{"formula": "TaNb3P4", "sg": "C2", "case": "+1.5% biaxial strain in the (001) plane", "xc": "PET-OMat-S (machine-learned potential)", "energy difference ΔE with respect to the unstrained lattice [meV per atom]": 8.704, "average in-plane stress (tensile positive) [GPa]": 5.711}
{"formula": "hexagonal tantalum(IV) selenide (TaSe2)", "sg": "P63/mmc", "xc": "rev-vdW-DF2", "average DOS within approximately ±0.2 eV of the Fermi level [states/eV per atom]": 0.815}
{"formula": "cubic Li2InCd", "sg": "Fm-3m", "case": "pressure: 2 GPa", "xc": "LDA", "average DOS within approximately ±0.2 eV of the Fermi level [states/eV per atom]": 0.255, "modulus of rigidity (Hill average) [GPa]": 34.10, "E_VRH [GPa]": 85.15, "elastic constant C11 [GPa]": 77.03, "elastic constant C12 [GPa]": 46.13, "elastic constant C44 [GPa]": 57.48}
{"formula": "double perovskite barium nickel tungstate", "xc": "r2SCAN", "modulus of rigidity (Hill average) [GPa]": 70.90, "E_VRH [GPa]": 182.9, "elastic constant C11 [GPa]": 208.7, "elastic constant C12 [GPa]": 113.1, "elastic constant C44 [GPa]": 92.38, "maximum spin magnetic moment on a single atom [μ_B]": 1.685, "observed": "ordered moment = 2.3 μB (perovskite, for Ni, neutron diffraction)"}
{"formula": "CdZn3O4", "sg": "Pm", "case": "-3% biaxial strain in the (001) plane", "xc": "PET-MAD-S 1.6 (machine-learned potential)", "volume per atom [A^3/atom]": 12.5}
{"formula": "monoclinic TaVNb2O10", "sg": "Cm", "case": "pressure: 2.5 GPa", "xc": "PBEsol", "volume per atom [A^3/atom]": 12.9}
{"formula": "orthorhombic TaNiH", "sg": "Amm2", "xc": "MACE-MPA-0 (machine-learned potential)", "volume per atom [A^3/atom]": 10.2}
{"formula": "CrFe2Co", "sg": "I4/mmm", "xc": "PBEsol", "remark": "doubtful", "calculated E_gap [eV]": 0.00}
{"formula": "orthorhombic Hf2ZrTiN4", "sg": "Cmmm", "xc": "PBEsol", "formation energy from the elements [eV/atom]": -1.95}
{"formula": "GeSi4C5", "sg": "P3m1", "xc": "LDA", "hole eff. mass (directional harmonic avg.) [m_e]": 0.557}
{"formula": "orthorhombic Ta2TiVO8", "sg": "Imm2", "xc": "PET-OMat-S (machine-learned potential)", "modulus of rigidity (Hill average) [GPa]": 85.20, "E_VRH [GPa]": 223.0}
{"formula": "trigonal TiTaSe4", "sg": "P-3m1", "xc": "LDA", "average DOS within approximately ±0.2 eV of the Fermi level [states/eV per atom]": 0.442}